Crystal	Symmetry	Case	Theory	Semilocal electron affinity [eV]	Semilocal ionisation energy [eV]
Al2GeSe	I-42d	(110) surface	r2SCAN+rVV10	3.82	5.30
CaRhTeO₆(0001) surface	P312	-	r2SCAN+rVV10	4.05	4.25